Computed values

When hexagonal C8Hf3Mo4Ta in P6_3/mmc is calculated with DFT (r2SCAN), the mass per unit volume is 11.24 g/cm³, the formation energy with respect to competing phases is 35 meV/atom, the atomization energy per atom is 7.46 eV atom⁻¹ and the Fermi-level density of states is 0.18 per eV per atom.
We ran DFT (r2SCAN) on hexagonal KN12Si6TaW2 in P-62m and found that its mass per unit volume is 5.79 g/cm³ and its atomization energy per atom is 6.18 eV atom⁻¹.
We ran r2SCAN+D4 on 1T-tin disulfide and found that its mass per unit volume is 4.35 g/cm³ and its formation energy with respect to competing phases is -83 meV/atom. Experimentally, SnS2 (P-3m1) has a density of 4.5 g/cm³ (berndtite, synthetic).
We ran HSEsol on tetragonal Ir2ScZr in P4/mmm and found that its mass per unit volume is 12.92 g/cm³ and its formation energy with respect to competing phases is 52 meV/atom.
When Ni2GeSi3 in R3m is calculated with DFT (r2SCAN), the mass per unit volume is 5.59 g/cm³, the formation energy with respect to competing phases is 69 meV/atom, the atomization energy per atom is 4.80 eV atom⁻¹ and the Fermi-level density of states is 0.28 per eV per atom.
We ran DFT-PBEsol on rhombohedral Al9CuMg2Nb4Sc2Zr2 in R-3m and found that its mass per unit volume is 4.81 g/cm³, its formation energy with respect to competing phases is 56 meV/atom and its Fermi-level density of states is 0.60 per eV per atom.
We ran DFT (r2SCAN) on monoclinic Fe4GaNi in C2/m and found that its mass per unit volume is 8.25 g/cm³, its formation energy with respect to competing phases is 52 meV/atom, its atomization energy per atom is 4.45 eV atom⁻¹ and its Fermi-level density of states is 0.71 per eV per atom.
When orthorhombic calcium hafnate is calculated with DFT (r2SCAN), the mass per unit volume is 6.99 g/cm³, the formation energy with respect to competing phases is -38 meV/atom and the atomization energy per atom is 7.07 eV atom⁻¹.
We ran DFT (r2SCAN) on LaAl2Ge2 in P-3m1 and found that its mass per unit volume is 5.00 g/cm³, its formation energy with respect to competing phases is -34 meV/atom, its atomization energy per atom is 4.33 eV atom⁻¹ and its Fermi-level density of states is 0.35 per eV per atom.
When hexagonal As2CoCu5Se4 in P-6m2 is calculated with DFT (r2SCAN), the mass per unit volume is 5.86 g/cm³, the formation energy with respect to competing phases is 192 meV/atom, the atomization energy per atom is 3.38 eV atom⁻¹ and the Fermi-level density of states is 0.52 per eV per atom.
We ran DFT (r2SCAN) on trigonal Al3N12Nd12Zr2 in P-3m1 and found that its mass per unit volume is 7.14 g/cm³ and its Fermi-level density of states is 0.192 per eV per atom.
When orthorhombic NiScSi4Te2Zr in Cmmm is calculated with DFT (r2SCAN), the mass per unit volume is 5.39 g/cm³, the atomization energy per atom is 4.88 eV atom⁻¹ and the Fermi-level density of states is 0.254 per eV per atom.
We ran DFT (r2SCAN) on hexagonal Be3Cu13Ge2 in P-6m2 and found that its mass per unit volume is 8.12 g/cm³, its formation energy with respect to competing phases is 55 meV/atom, its atomization energy per atom is 3.86 eV atom⁻¹ and its Fermi-level density of states is 0.31 per eV per atom.
We ran r2SCAN+rVV10 on monoclinic Bi7N8O32Ru in Cm and found that its mass per unit volume is 5.93 g/cm³, its formation energy with respect to competing phases is 79 meV/atom and its atomization energy per atom is 3.94 eV atom⁻¹.
When Li2W2O7 in P-1 is calculated with DFT (r2SCAN), the mass per unit volume is 6.03 g/cm³, the formation energy with respect to competing phases is -3 meV/atom and the atomization energy per atom is 5.93 eV atom⁻¹.
When monoclinic IInPbTe in C2/m is calculated with rev-vdW-DF2, the mass per unit volume is 6.75 g/cm³ and the formation energy with respect to competing phases is 35 meV/atom.